Relaxed structures from a DFT study of the gas-phase ligand exchange Ta(CH3)3Cl2 + SiCl(CH3)3 → Ta(CH3)2Cl3 + Si(CH3)4

They can include metastable forms and fragments. Learned potentials proposed many of the starting structures.

The reactants' complex (6 C, 3 Cl, 18 H, 1 Si and 1 Ta atoms, singlet), relaxed in ωB97X-D3(BJ):
29
pbc="F F F"
Ta 2.129 -0.183 0.97
C 4.238 -0.229 0.611
H 4.535 0.707 0.106
H 4.466 -1.062 -0.076
H 4.829 -0.346 1.53
C 1.341 1.784 1.309
H 0.726 2.17 0.485
H 0.783 1.876 2.251
H 2.256 2.406 1.386
C 1.191 -2.112 0.919
H 0.556 -2.28 0.039
H 2.056 -2.805 0.866
H 0.62 -2.346 1.829
Cl 1.825 0.061 -1.336
Cl 2.453 -0.423 3.255
C -4.079 0.197 -0.348
H -4.629 0.311 -1.297
H -4.347 1.039 0.308
H -4.415 -0.735 0.133
Si -2.247 0.158 -0.669
C -1.76 -1.311 -1.696
H -2.264 -1.268 -2.676
H -0.674 -1.325 -1.871
H -2.049 -2.251 -1.202
C -1.64 1.758 -1.39
H -2.141 1.95 -2.354
H -0.556 1.721 -1.571
H -1.857 2.602 -0.717
Cl -1.345 -0.064 1.206
